Computed values

crystal; symmetry; system; functional; result
Ge2P2Te; P-3m1; sheet, 2 layers thick; r2SCAN+D3(BJ); work function 5.20 eV
WMo6; C2/m; (110) surface, 8.7 Å film; PET-OMat-S (machine-learned potential); surface formation energy 2.99 J/m²